Computed values

MoNbSeS₂ in No. 11, compare: mixture; RPBE against the same mixture; ΔE_RPBE vs. competing-phase mixture: 79 meV per atom
TcAs in No. 62, compare: mixture; RPBE against the same mixture; ΔE_RPBE vs. competing-phase mixture: 42 meV per atom